- Y4ScInN6 (yttrium scandium indium nitride) (space group Pm): r²SCAN+D3(BJ) (remark: doubtful: it includes the strain energy of another functional's geometry) alloy formation enthalpy from the P2/m parent compounds Sc5InN6 and Y5InN6 32.22 meV atom⁻¹